{"compound": "a-Si3N4 with 4.3 NH2/nm² and 4.3 NH/nm²", "system": "reaction N-H* + SiHCl3 → N-SiHCl2* + HCl, 1.16 nm² supercell, gas pressure 10 Pa", "method": "transition-state theory on optB88-vdW//r²SCAN+rVV10", "remark": "r2SCAN+rVV10 missed its lab check on sticking probabilities; a lower path may exist; an adduct forms first, over the path's highest saddle; its edge-sharing tetrahedra may be unusually reactive; one patch of a glass that a learned potential made; the slab has a lower form", "log10 of the reactive uptake coefficient at 250 °C": -2.9}
{"compound": "bare (100) face of TiN", "system": "reaction ZrCp(NMe2)3 → Zr(C5H5)(NMe2)2* + NMe2* (ZrCp(NMe2)3 = (cyclopentadienyl)tris(dimethylamido)zirconium) at a full inhibitor layer of aniline (bound by aniline → C6H6N* + ½ H2; 4.5 per nm²), 1.78 nm² supercell, gas pressure 10 Pa", "method": "transition-state theory on optB88-vdW//r²SCAN+rVV10", "remark": "not checked against measurements; from a constrained structure, not a true saddle; the inhibitors move aside, over an unknown barrier; with estimated vibrations", "log10 of the reactive uptake coefficient at 250 °C": -51.3}
{"compound": "bare W(110)", "system": "reaction WF6 → WF5* + F* at a full inhibitor layer of butanethiol (bound by BuSH → C4H9S* + ½ H2; 6.1 per nm²), 1.48 nm² cell, gas at 10 Pa", "method": "transition-state theory on r²SCAN+rVV10", "remark": "not checked against measurements; from a constrained structure, not a true saddle; its electronic state is in doubt; the inhibitors move aside, over an unknown barrier; the top may be a constrained point on the way into the layer; with estimated vibrations", "log10 of the reactive uptake coefficient at 400 °C": -18.4}
{"compound": "a-Al2O3 with a surface OH coverage of 7.2 per nm²", "system": "reaction O-H* + SiH2Cl2 → O-SiH2Cl* + HCl, 1.11 nm² supercell, gas pressure 10 Pa", "method": "transition-state theory on HSE06-D3(BJ)//r²SCAN+rVV10", "remark": "r2SCAN+rVV10 missed its lab check on sticking probabilities; a lower path may exist; an adduct forms first, over the path's highest saddle; one patch of a glass that a learned potential made; other bonds change too; the saddle covers only part of the step; the slab has a lower form", "log10 of the reactive uptake coefficient at 250 °C": -0.9}
{"compound": "amorphous SiO2 with 4.1 OH per nm²", "system": "reaction O-H* + NiCp2 → O-Ni(C5H5)* + CpH (NiCp2 = bis(cyclopentadienyl)nickel), 1.45 nm² cell, gas at 10 Pa", "method": "transition-state theory on rev-vdW-DF2//r²SCAN+rVV10", "remark": "this method missed its lab check on sticking probabilities; one patch of a glass that a learned potential made; the reference surface relaxed to a lower form; the slab has a lower form", "log10 of the reactive uptake coefficient at 250 °C": -6.4}